Relaxed structures from a DFT study of the reaction Al(C2H5)3* → Al(C2H5)2* + C2H5* on Al-terminated θ-CuAl2(001) precovered with 2.2 Me-amd per nm²

They can include metastable forms and reference structures, such as a clean host or a free molecule. Learned potentials proposed many of the starting structures, and made any amorphous part.

A slab (Al80C16Cu30H36N8), relaxed in rev-vdW-DF2 with the first 60 atoms held:
170
Lattice="13.5152 0 0 0 13.5152 0 0 0 25" pbc="T T F"
Al 2.275 0.068 6
Al 5.474 0.428 6
Al 13.447 2.275 6
Al 3.131 2.635 6
Al 7.681 2.771 6
Al 10.88 3.131 6
Al 5.338 4.978 6
Al 8.537 5.338 6
Al 13.087 5.474 6
Al 2.771 5.834 6
Al 10.744 7.681 6
Al 0.428 8.041 6
Al 4.978 8.177 6
Al 8.177 8.537 6
Al 2.635 10.384 6
Al 5.834 10.744 6
Al 10.384 10.88 6
Al 0.068 11.24 6
Al 8.041 13.087 6
Al 11.24 13.447 6
Cu 0 0 7.218
Cu 9.461 1.352 7.218
Cu 5.406 2.703 7.218
Cu 1.352 4.055 7.218
Cu 10.812 5.406 7.218
Cu 6.758 6.758 7.218
Cu 2.703 8.109 7.218
Cu 12.164 9.461 7.218
Cu 8.109 10.812 7.218
Cu 4.055 12.164 7.218
Al 3.987 0.924 8.435
Al 7.186 1.284 8.435
Al 11.736 1.419 8.435
Al 1.419 1.779 8.435
Al 9.393 3.627 8.435
Al 12.591 3.987 8.435
Al 3.627 4.122 8.435
Al 6.826 4.482 8.435
Al 1.284 6.33 8.435
Al 4.482 6.69 8.435
Al 9.033 6.826 8.435
Al 12.232 7.186 8.435
Al 6.69 9.033 8.435
Al 9.889 9.393 8.435
Al 0.924 9.529 8.435
Al 4.122 9.889 8.435
Al 12.096 11.736 8.435
Al 1.779 12.096 8.435
Al 6.33 12.232 8.435
Al 9.529 12.591 8.435
Cu 0 0 9.653
Cu 9.461 1.352 9.653
Cu 5.406 2.703 9.653
Cu 1.352 4.055 9.653
Cu 10.812 5.406 9.653
Cu 6.758 6.758 9.653
Cu 2.703 8.109 9.653
Cu 12.164 9.461 9.653
Cu 8.109 10.812 9.653
Cu 4.055 12.164 9.653
Al 5.537 0.432 10.727
Al 10.924 3.095 10.716
Al 13.456 2.259 10.768
Al 5.386 4.984 10.818
Al 13.086 5.485 10.836
Al 2.834 5.838 10.778
Al 10.692 7.675 10.776
Al 0.414 8.031 10.795
Al 4.991 8.18 10.82
Al 8.152 8.542 10.845
Al 2.612 10.387 10.797
Al 5.848 10.713 10.805
Al 10.365 10.892 10.821
Al 8.08 13.077 10.822
Al 11.239 13.435 10.838
Al 2.286 0.109 10.875
Al 3.117 2.637 10.9
Al 7.691 2.804 10.885
Al 8.528 5.316 10.908
Al 0.052 11.256 10.853
Cu 9.442 1.306 12.11
Cu 5.352 2.741 12.095
Cu 1.367 4.115 12.119
Cu 10.833 5.364 12.104
Cu 6.769 6.79 12.117
Cu 2.747 8.09 12.125
Cu 12.129 9.451 12.127
Cu 4.077 12.178 12.079
Cu 0 0.042 12.203
Cu 8.12 10.804 12.234
Al 12.533 3.657 12.944
Al 6.418 12.513 12.933
Al 3.744 4.476 13.017
Al 1.179 6.41 13.026
Al 9.812 9.068 13.033
Al 4.253 9.897 12.961
Al 11.836 11.748 13.005
Al 1.464 1.891 13.139
Al 9.74 3.458 13.138
Al 12.174 7.183 13.121
Al 0.922 9.506 13.098
Al 1.769 11.982 13.056
Al 4.225 0.829 13.18
Al 7.223 1.587 13.293
Al 8.986 6.496 13.35
Al 6.772 8.988 13.334
Al 11.577 1.112 13.429
Al 6.631 4.613 13.404
Al 4.659 7.015 13.426
Al 9.337 12.709 13.43
N 7.311 3.061 14.617
N 8.174 5.28 14.709
C 8.587 3.839 14.796
N 2.042 2.248 15.018
H 0.769 3.912 15.045
N 3.675 0.603 15.059
H 4.574 12.234 15.128
N 11.463 0.536 15.315
H 0.023 0.758 15.317
N 4.721 7.553 15.32
N 6.648 8.875 15.294
H 2.819 6.681 15.364
H 8.286 10.165 15.38
N 9.306 13.167 15.357
H 5.559 2.326 15.518
H 7.359 12.434 15.53
C 2.899 1.484 15.704
C 1.45 3.387 15.727
C 6.456 2.893 15.813
H 7.634 6.982 15.79
C 4.279 13.028 15.831
C 10.396 0.102 15.997
C 12.722 0.684 16.048
H 9.637 2.416 16.024
H 2.221 4.113 16.039
C 7.982 5.967 16
C 5.644 8.28 15.96
C 9.368 3.482 16.054
H 10.307 4.057 16.095
C 3.553 7.089 16.076
C 7.654 9.592 16.073
H 6.111 3.853 16.234
C 8.126 12.888 16.171
H 5.183 13.35 16.378
H 3.562 12.588 16.543
H 7.691 0.298 16.592
H 6.97 2.333 16.615
H 0.875 3.075 16.615
H 8.934 6.044 16.557
H 3.055 7.907 16.623
H 8.319 8.904 16.63
H 12.739 1.599 16.668
H 7.243 5.479 16.657
H 12.935 13.326 16.687
H 3.804 6.278 16.784
H 7.205 10.297 16.789
H 8.816 3.67 16.992
H 8.336 12.196 17.002
C 3.002 1.648 17.202
H 3.204 2.702 17.444
C 10.415 0.097 17.509
C 5.565 8.454 17.458
H 3.802 1.04 17.632
H 2.053 1.384 17.696
H 5.183 9.459 17.709
H 9.475 0.501 17.908
H 11.235 0.696 17.912
H 4.907 7.718 17.926
H 6.56 8.363 17.914
H 10.517 12.583 17.894
